Computed values

vdW-DF-C09 gives ReSnS4 (P-6m2) an average DOS within approximately ±0.2 eV of the Fermi level of 0.393 states/eV per atom, a Voigt–Reuss–Hill shear modulus of 24.19 GPa, a Young's modulus (Voigt–Reuss–Hill average) of 64.23 GPa, a C11 of 156.3 GPa, a C12 of 100.4 GPa and a C13 of 17.33 GPa.

PBE+U predicts that PdMnF4 (I4/mcm) has a V/N of 12.8 A^3/atom.

GGA-PBEsol predicts that FeO (Fm-3m) (ε_[111] = +4.5%, uniaxial) has an a-axis lattice constant of 4.260 Å, a crystal density of 6.187 g cm⁻³, an average distance from each atom to its closest neighbor of 2.130 Å, a shortest Fe–neighbor distance in the first coordination shell of 2.130 Å, a distance from iron to the furthest atom in its first coordination sphere of 2.130 Å and a mean lateral strain ε_lat of -1.906 %. When unstrained FeO (rock-salt, Fm-3m) is measured, a = 4.332 Å (298 K, wuestite Fe_xO, nominally FeO). When unstrained FeO (wüstite, NaCl type, Fm-3m) is measured, the density is 5.7 g/cm³ (iron-deficient Fe1-xO).

GGA-PBE gives MnW (Pm-3m) (remark: doubtful) a total DOS at the Fermi energy of 1.388 states/eV per atom, a Fermi-surface average of vF of 3.248 10⁵ m/s, a Voigt–Reuss–Hill shear modulus of 66.52 GPa, a Young's modulus (Voigt–Reuss–Hill average) of 185.4 GPa, a relative energy E_rel (reference: Cmmm structure) of 8.16 meV atom⁻¹ and an isotropic Poisson ratio (VRH) of 0.394.

GGA-PBEsol predicts that BaB2ZrO6 (R-3) (ε_biax = +2% in the (0001) plane) has an E_strain of 6.739 meV atom⁻¹ and a mean in-plane stress (negative in compression) of 4.375 GPa.

r2SCAN meta-GGA gives Cd3Pb3S2Se4 (P4mm) a ΔEf of -0.63 eV atom⁻¹.

r2SCAN meta-GGA predicts that Sn2Au2CuAg3 (Pm) has a V/N of 18.1 A^3/atom.

GGA-PBE gives NbSiC2 (P3m1) a ΔEf of 0.03 eV atom⁻¹.

WC gives ordered Sn0.25Si0.25Ge0.5 (Cm) a V/N of 25.1 A^3/atom.

MS2 gives Ge2COS (Cc) (ε_biax = +0.75% in the (001) plane) a mh* (harmonic average over directions) of 1.551 m0.

MS2 predicts that a nanosheet of GeNBr has an E_vac − E_CBM of 4.89 eV.

GGA-PBE gives VMoC (P3m1) a ρλ figure of merit for basal-plane transport of 10.74 10⁻¹⁶ Ω m² and a c-axis resistivity–mean free path product of 8.358 10⁻¹⁶ Ω m².